Simulation summary

CaCe(BO₃)₂ (space group R3̄) was studied in r2SCAN shifted to the HSE06 gap, where its direct absorption edge (α = 1 μm⁻¹) equals 3.67 eV, its computed absorption onset relative to the band gap equals 0.02 eV, its direct absorption edge (α = 10 μm⁻¹) equals 3.97 eV, its α_dir(589 nm) equals 0.00 per μm and its ideal solar cell efficiency for a 0.5 μm thick absorber with direct absorption only equals 0.7 %.
LiRhPtGa (space group F4̄3m) was studied in r2SCAN meta-GGA, where its Drude plasma frequency equals 6.46 eV, its r.m.s. Fermi speed equals 8.83 ×10⁵ m/s and its product of resistivity and mean free path equals 10.8 ×10⁻¹⁶ Ω m².
Within r2SCAN shifted to the HSE06 gap, RbLaTe2O8 (space group C2/c) is found to have a RI at 589 nm (along b) of 1.92, a 589 nm refractive index for polarization 15° off the c-axis of 1.92 and a n(589 nm) at 54° from the a axis of 1.95.
La₂₁Fe₈C₁₂Bi₇ (space group Fm3̄m) was studied in r2SCAN meta-GGA, where its absolute value of the spin moment μS at the Fe site (SOC included) equals 2.00 μB.
CaIrIn₄ (space group Pmma) was studied in r2SCAN meta-GGA, where its average interband contribution to Im(ε) in the 800–2500 nm range equals 20.
Within r2SCAN meta-GGA, Y3Pd4Zn4 (space group Immm) is found to have a Bader partial charge averaged over Y sites of 1.74 e, a Bader partial charge averaged over Pd sites of -1.27 e and a Bader partial charge averaged over Zn sites of -0.03 e.
La₂PdPtP₂ (space group P6̄m2) was studied in r2SCAN meta-GGA, where its cell volume per atom equals 21.2 Å³/atom.
Er₆Co₂Ga (space group Immm) was studied in r2SCAN meta-GGA, where its density of electronic states at εF equals 0.69 per eV per atom.
Within r2SCAN meta-GGA, Pt₅GaSi (space group P4/mmm) is found to have a Bader partial charge averaged over Pt sites of -0.53 e, a Bader partial charge averaged over Ga sites of 1.02 e and a Bader partial charge averaged over Si sites of 1.64 e.
Within r2SCAN meta-GGA, NdCu₄Al₈ (space group I4/mmm) is found to have a hyperbolic window width of 0.00 eV and an average interband contribution to Im(ε) in the 800–2500 nm range of 57.
Ra₂SrRuO₆ (space group Fm3̄m) was studied in r2SCAN meta-GGA, where its O quadrupolar coupling magnitude equals 2.11 MHz and its highest ν_NQR(O) equals 0.600 MHz.
Within r2SCAN+U+rVV10, KCaCrCl₆ (space group P3̄1c) is found to have a ⟨V_Bader⟩(K) of 21.4 Å^3, a ⟨V_Bader⟩(Ca) of 13.2 Å^3, a ⟨V_Bader⟩(Cr) of 9.2 Å^3 and a ⟨V_Bader⟩(Cl) of 33.4 Å^3.
BaB₂Br₈ (space group C2/c) was studied in r2SCAN+rVV10, where its per-atom electron population of the occupied Ba(5p) states equals 6.0, its Ba 5p-band center vs. VBM (occupied states) equals -11.84 eV, its per-atom electron population of the occupied B(2p) states equals 2.2, its per-atom electron population of the occupied Br(4p) states equals 5.3 and its Br 4p-band center vs. VBM (occupied states) equals -1.79 eV.
C₅H₉N₉ (space group P2₁/m) was studied in r2SCAN+rVV10, where its nearest-neighbour C–H distance equals 1.09 Å, its nearest-neighbour spacing d(N–N) equals 1.31 Å and its nearest-neighbour C–N distance equals 1.33 Å.
EuCu2Ge2 (space group I4/mmm) was studied in r2SCAN meta-GGA, where its imaginary part of the dielectric constant due to interband transitions at 3 eV equals 11 and its imaginary part of the dielectric constant due to interband transitions at 5 eV equals 8.4.
Within r2SCAN+rVV10, RbNaAg₂Br₄ (space group I222) is found to have a density of states effective mass for electrons of 0.54 m_e, a conduction band effective density of states Nc at 300 K of 9.9e+18 per cm³, an energy difference between the first and second conduction bands of 1.90 eV, an effective mass (holes) of 0.68 m_e, a density of states effective mass of holes of 0.73 m_e and a NV (300 K) of 1.6e+19 per cm³.